Calculated properties

Formula  Case  Theory  Remark  Result
gaseous ScI2⁻  singlet, anion of: scandium diiodide  ωB97X-D3(BJ)  -  Sc–I distance (center to ligand) 2.715 Å; angle I-Sc-I 180 deg
gaseous ScI  name: scandium monoiodide  ωB97X-D3(BJ)  a ground state's spin is unsure  internuclear separation R(Sc–I) 2.663 Å
gaseous ScI2  name: scandium diiodide  ωB97X-D3(BJ)  -  Sc–I distance (center to ligand) 2.688 Å; angle I-Sc-I 178 deg